DFT results

amorphous InGaZnO4 of low density (5.24 g/cm³), O atom (bonded to 1 In and 2 Ga at 1.85 to 2.18 Å), defect-free, quenched sample 5 by r²SCAN (remark: such values missed their lab check; a learned potential made the glass; the sign means little, as η is near 1) → NQCC C_Q for ¹⁷O 5.12 MHz, asymmetry parameter η of the electric field gradient tensor 0.95